Calculated properties

A neutral O vacancy in Al4CN2O (space group I-42m) (40-atom cell, from the pure elements) was studied in LDA (remark: doubtful: it includes the strain energy of another functional's geometry), where its E_f equals 6.93 eV.

A neutral Ge vacancy (VGe) (5-fold site) in Ba2Ag4SnGe3 (space group P-4m2) (30-atom cell, from the pure elements) was studied in HSE06 (remark: doubtful: it includes the strain energy of another functional's geometry), where its E_f equals 0.79 eV.

Within r2SCAN, a neutral S vacancy (VS) (next to 1 Cd and 3 Zn) in CdZn2S3 (space group R3m) (24-atom cell, from the pure elements) is found to have an E_f of 3.73 eV.

Within PBEsol, neutral Ga on the Pd site (GaPd) (site 1 of 5) in Pd12GaSb3 (space group P4/mmm) (32-atom cell, from the pure elements) is found to have an E_f of -0.08 eV.

Within PBEsol, a neutral Y-on-Mg antisite (next to 10 Mg, 1 Mn and 1 Y) in Mg14YMn (space group P-6m2) (32-atom cell, from the pure elements) is found to have an E_f of -0.06 eV.

Neutral Nb on the W site (NbW) in NbWMn4 (space group F-43m) (24-atom cell, from the pure elements) was studied in HSE06 (remark: doubtful: it includes the strain energy of another functional's geometry), where its E_f equals -1.48 eV.

Within PBEsol, a neutral Cu vacancy in NiCu (space group R-3m) (36-atom cell, Ni-rich) is found to have an E_f of 1.40 eV.

Within r2SCAN, neutral S on the Se site (SSe) (site 2 of 4) in Ge6SSe4Te (space group P3m1) (36-atom cell, from the pure elements) is found to have an E_f of 0.01 eV.

A neutral S vacancy (VS) in Pb4SSe2Te (space group P-1) (32-atom cell, from the pure elements) was studied in LDA (remark: doubtful), where its E_f equals 2.25 eV.

A neutral Ag vacancy (VAg) in Ag2Ga2STe3 (space group C2) (32-atom cell, from the pure elements) was studied in HSE06 (remark: doubtful: it includes the strain energy of another functional's geometry), where its E_f equals 1.25 eV.

Within HSE06, a neutral Rh vacancy (VRh) in Hf3Rh2NiInAl2 (space group Cm) (27-atom cell, from the pure elements) (remark: doubtful: it includes the strain energy of another functional's geometry) is found to have an E_f of 3.51 eV.

Within MACE-MPA-0 (machine-learned potential), neutral Bi on the Te site (BiTe) (site 1 of 3) in Sn4BiTe5 (space group R-3m) (30-atom cell, from the pure elements) is found to have an E_f of 0.96 eV.

Within HSE06, a neutral Ag vacancy (VAg) in KAgSe (space group P4/nmm) (24-atom cell, from the pure elements) (remark: doubtful: it includes the strain energy of another functional's geometry) is found to have an E_f of 1.19 eV.

A neutral Hg self-interstitial (Hg(i)) in CdHgZn3Te5 (space group P1) (30-atom cell, from the pure elements) was studied in r2SCAN+SOC (remark: doubtful: it includes the strain energy of another functional's geometry), where its E_f equals 1.83 eV.

Neutral Se on the Te site (SeTe) (site 1 of 3) in W3MoSe2Te6 (space group P-6m2) (36-atom cell, from the pure elements) was studied in vdW-DF3-opt2 (remark: doubtful: it includes the strain energy of another functional's geometry), where its E_f equals -0.79 eV.

Neutral Mn on the Co site (MnCo) (next to 4 B, 7 Co and 4 Mn) in MnCo3B2 (space group Fmm2) (36-atom cell, from the pure elements) was studied in SOGGA (remark: doubtful: it includes the strain energy of another functional's geometry), where its E_f equals -0.15 eV.